Formula  System  Method  Remark  Result
(0001) face of AlN with NH2 on three quarters of the surface aluminum atoms and NH3 on the remainder, after MoOCl4 converts one N-H* site to N-MoOCl3* with loss of HCl  H2 adsorbed, 1.00 nm² supercell, gas pressure 10 Pa  transition-state theory on r2SCAN+rVV10  not checked against measurements; the polar slab has an unscreened field; the precursor's own reaction is doubtful; the reference surface relaxed to a lower form  log10 of the equilibrium fractional coverage by the intact molecule, ignoring reactions (250 °C) -7.5
clean tungsten (110) surface  tricarbonyl(trimethylenemethane)ruthenium adsorbed on a full inhibitor layer of trimethoxy(propyl)silane (bound by Si(nPr)(OMe)3 → SiC5H13O2* + CH2O* + ½ H2; 2.0 per nm²), 1.48 nm² supercell, gas pressure 10 Pa  transition-state theory on optB88-vdW//r2SCAN+rVV10  not checked against measurements; with estimated vibrations  log10 of the equilibrium fractional coverage by the intact molecule, ignoring reactions (250 °C) -6.3
a-WO3 with 4.1 OH/nm² (W native oxide model)  MoOF4 adsorbed, 1.46 nm² supercell, gas pressure 10 Pa  transition-state theory on r2SCAN+rVV10  not checked against measurements; one patch of a glass that a learned potential made  log10 of the equilibrium fractional coverage by the intact molecule, ignoring reactions (250 °C) -4.0
wurtzite CoO(0001) with 5.7 bridging OH per nm² (a model of native cobalt oxide)  H2 adsorbed on a full inhibitor layer of acetic acid (bound by AcOH + OH* → C2H3O2* + H2O; 5.7 per nm²), 1.40 nm² supercell, gas pressure 10 Pa  transition-state theory on r2SCAN+rVV10  this method missed its lab check on layers' densities and losses  log10 of the equilibrium fractional coverage by the intact molecule, ignoring reactions (250 °C) -8.5
amorphous HfO2 surface bearing 6.7 OH groups per nm²  bis(cyclopentadienyl)dimethylhafnium adsorbed on a full inhibitor layer of aniline (bound by aniline + OH* → C6H6N* + H2O; 4.2 per nm²), less one molecule per cell,, 1.19 nm² supercell, gas pressure 10 Pa  transition-state theory on r2SCAN+rVV10  not checked against measurements; one patch of a glass that a learned potential made; with estimated vibrations  log10 of the equilibrium fractional coverage by the intact molecule, ignoring reactions (250 °C) -7.1
amorphous Si2N2O functionalized with NH2 at 1.7/nm², OH at 3.4/nm² and NH at 3.4/nm²  aniline adsorbed, 1.18 nm² supercell, gas pressure 10 Pa  transition-state theory on r2SCAN+rVV10  not checked against measurements; one patch of a glass that a learned potential made; the slab has a lower form  log10 of the equilibrium fractional coverage by the intact molecule, ignoring reactions (250 °C) -5.8
hydroxylated (-111) surface of monoclinic ZrO2, with 4.5 bridging OH groups per nm²  dimethylbis(methylcyclopentadienyl)hafnium adsorbed, 1.33 nm² supercell, gas pressure 10 Pa  transition-state theory on optB88-vdW//r2SCAN+rVV10  not checked against measurements  log10 of the equilibrium fractional coverage by the intact molecule, ignoring reactions (250 °C) -3.3
amorphous TiO2 with 4.1 OH per nm²  acetic acid adsorbed, 1.46 nm² cell, gas at 10 Pa  transition-state theory on r2SCAN+rVV10  not checked against measurements; one patch of a glass that a learned potential made  log10 of the equilibrium fractional coverage by the intact molecule, ignoring reactions (250 °C) -1.5
H-terminated Si0.5Ge0.5(100)-(2×1) (one H per dimer atom)  PH3 adsorbed, 1.22 nm² supercell, gas pressure 10 Pa  transition-state theory on rev-vdW-DF2//r2SCAN+rVV10  not checked against measurements; one random arrangement of the alloy  log10 of the equilibrium fractional coverage by the intact molecule, ignoring reactions (250 °C) -8.6
TiN(100) (clean surface)  WCl5 adsorbed on a full inhibitor layer of bis(dimethylamino)dimethylsilane (bound by SiMe2(NMe2)2 → SiC4H12N* + C2H6N*; 1.1 per nm²), 1.78 nm² supercell, gas pressure 10 Pa  transition-state theory on optB88-vdW//r2SCAN+rVV10  not checked against measurements; with estimated vibrations  log10 of the equilibrium fractional coverage by the intact molecule, ignoring reactions (400 °C) 0.0
amorphous SiO2 surface bearing 4.1 OH groups per nm²  WF6 adsorbed on a full inhibitor layer of acetic acid (bound by AcOH + OH* → C2H3O2* + H2O; 3.4 per nm²), 1.45 nm² supercell, gas pressure 10 Pa  transition-state theory on ωB97M-V//r2SCAN+rVV10  not checked against measurements; one patch of a glass that a learned potential made; the slab has a lower form; with estimated vibrations  log10 of the equilibrium fractional coverage by the intact molecule, ignoring reactions (400 °C) -9.3
clean copper (111) surface  tricarbonyl(trimethylenemethane)ruthenium adsorbed on a full inhibitor layer of iodoethane (bound by EtI → C2H5* + I*; 2.7 per nm²), 1.48 nm² supercell, gas pressure 10 Pa  transition-state theory on optB88-vdW//r2SCAN+rVV10  not checked against measurements; with estimated vibrations  log10 of the equilibrium fractional coverage by the intact molecule, ignoring reactions (250 °C) -9.3
NH2/NH-terminated amorphous Si3N4 (4.3 NH2/nm², 4.3 NH/nm²)  bis(ethylcyclopentadienyl)ruthenium adsorbed on a full inhibitor layer of benzotriazole (bound by benzotriazole + NH2* → C6H4N3* + NH3; 3.4 per nm²), 1.16 nm² supercell, gas pressure 10 Pa  transition-state theory on r2SCAN+rVV10  not checked against measurements; one patch of a glass that a learned potential made; the slab has a lower form; with estimated vibrations  log10 of the equilibrium fractional coverage by the intact molecule, ignoring reactions (250 °C) -8.4
amorphous Al2O3 surface bearing 7.2 OH groups per nm²  tris(dimethylamino)(methyl)silane adsorbed, 1.11 nm² supercell, gas pressure 10 Pa  transition-state theory on ωB97M-V//r2SCAN+rVV10  not checked against measurements; one patch of a glass that a learned potential made; the slab has a lower form  log10 of the equilibrium fractional coverage by the intact molecule, ignoring reactions (250 °C) -6.2
clean molybdenum (110) surface  MoO2Cl2 adsorbed on a full inhibitor layer of methanesulfonic acid (bound by MeSO3H → CH3SO3* + ½ H2; 5.9 per nm²), 1.54 nm² supercell, gas pressure 10 Pa  transition-state theory on r2SCAN+rVV10  not checked against measurements; with estimated vibrations  log10 of the equilibrium fractional coverage by the intact molecule, ignoring reactions (400 °C) -7.7
clean ruthenium (0001) surface  HfCl4 adsorbed on a full inhibitor layer of CF3COOH (bound by CF3COOH → C2O2F3* + ½ H2; 6.3 per nm²), 1.57 nm² supercell, gas pressure 10 Pa  transition-state theory on r2SCAN+rVV10  not checked against measurements; with estimated vibrations  log10 of the equilibrium fractional coverage by the intact molecule, ignoring reactions (250 °C) -10.1
bare Si(100) slab with buckled Si–Si dimers in p(2×2) periodicity  SnCl4 adsorbed, 1.18 nm² supercell, gas pressure 10 Pa  transition-state theory on optB88-vdW//r2SCAN+rVV10  not checked against measurements; a lower, reacted state exists  log10 of the equilibrium fractional coverage by the intact molecule, ignoring reactions (250 °C) -5.5
model native oxide of Cu: Cu2O(100), bridging OH coverage 5.6 per nm²  HfI4 adsorbed, 1.43 nm² supercell, gas pressure 10 Pa  transition-state theory on rev-vdW-DF2//r2SCAN+rVV10  not checked against measurements; includes a rearrangement of the surface  log10 of the equilibrium fractional coverage by the intact molecule, ignoring reactions (250 °C) -0.2
amorphous Ta2O5 surface bearing 4.7 OH groups per nm²  H2O adsorbed on a full inhibitor layer of butanethiol (bound by BuSH + OH* → C4H9S* + H2O; 3.1 per nm²), 1.27 nm² supercell, gas pressure 10 Pa  transition-state theory on optB88-vdW//r2SCAN+rVV10  r2SCAN+rVV10 missed its lab check on layers' densities and losses; one patch of a glass that a learned potential made; the slab has a lower form  log10 of the equilibrium fractional coverage by the intact molecule, ignoring reactions (250 °C) -4.8
clean platinum (111) surface  tetrakis(dimethylamido)hafnium adsorbed on a full inhibitor layer of butanethiol (bound by BuSH → C4H9S* + ½ H2; 5.4 per nm²), 1.67 nm² supercell, gas pressure 10 Pa  transition-state theory on optB88-vdW//r2SCAN+rVV10  not checked against measurements; with estimated vibrations  log10 of the equilibrium fractional coverage by the intact molecule, ignoring reactions (250 °C) -8.2